PBEsol run on HoAsO4(110) slab (space group I41/amd, #141), 10.0 Å film (remark: doubtful: the cells may be in different spin or electronic states, so their differences needn't come from the stated change) finished: surface energy = 0.6 J/m^2
r2SCAN run on AlGaIr2Ca2 (space group C2/c, #15), substitutional gold on the iridium site, 1 in 8 finished: lattice constant a = 8.380 angstrom, length of lattice vector b = 13.98 angstrom, c-axis length = 5.938 angstrom, average bond length at the dopant site (4 nearest neighbors) = 2.674 angstrom, per-atom volume change ΔV/V_0 = 1.490 %
r2SCAN run on CrW4Ta3(110) slab (space group P4/mmm, #123), 4.5 Å film finished: E_vac − E_F = 4.7 eV
HSEsol run on Mn2Ge, (10-10) film, about 14 Å thick, with Ni for the outermost Mn (remark: doubtful) finished: E_vac − E_F = 4.8 eV
LDA run on InAu8 (space group I4/mmm, #139) finished: calculated band gap = 0.0 eV
PBEsol run on ScTiIr (space group Pnma) finished: atomic volume = 18 Å³ per atom
SevenNet-l3i5 (machine-learned potential) run on Heusler SnPd2Dy, substitutional gallium on the tin site, 1 in 8 finished: ΔE_sub = 0.3 eV
LDA run on USbSe(100) slab (space group P4/nmm, #129), 10.2 Å film finished: density of states N(E) averaged over approximately E_F ± 0.2 eV = 2.478 states/eV per atom, near-E_F spin polarization = 88.24 %
HSE06 run on SrCaAg (space group I4mm), (100) surface, 9.5 Å film (remark: doubtful: it includes the strain energy of another functional's geometry) finished: surface energy = 0.6 J/m^2
HSE06 run on Al3MoNb2N6 (space group P3m1, #156), neutral hydrogen in an interstitial position, 48-atom cell (remark: doubtful: the cells may differ in a second way, such as a distortion that only some of them made, so their differences needn't come from the stated change) finished: density of states N(E) averaged over approximately E_F ± 0.4 eV = 0.254 states/eV per atom
TPSSh run on HfFe2PbO6 (space group Amm2, #38), substitutional hydrogen on the oxygen site (next to 1 Fe and 1 Hf), 16.7% H (remark: not the ground state) finished: calculated widest band gap in the vicinity of the Fermi level = 1.369 eV, calculated HOMO-LUMO gap = 1.369 eV, net magnetic moment of the simulation cell (spin only) = 9 μB, maximum local spin moment = 4.010 μB
r2SCAN+D3(BJ) run on NiPd3Se8 (space group C2/m, #12), atomically thin sheet, 1 layer finished: energy of cleavage = 0.6 J/m^2
PBEsol+D3(BJ) run on Al5Au5Sr2 (space group Pmmm, #47), substitutional mercury on the aluminum site (next to 3 Al and 5 Au), 1 in 10 finished: density of states N(E) averaged over approximately E_F ± 0.4 eV = 0.386 states/eV per atom
PET-OMat-S (machine-learned potential) run on LiKS(11-20) slab (space group P63/mmc, #194), 10.4 Å film finished: surface energy = 0.5 J/m^2
HISS run on Sn4PbS5(100) slab (space group I4, #79), 18.3 Å film finished: ionization potential = 4.9 eV
r2SCAN run on Al2MnCr, film with its surfaces parallel to the (110) planes, about 10 Å thick, with Ga for the outermost Al (remark: doubtful) finished: E_vac − E_F = 4.5 eV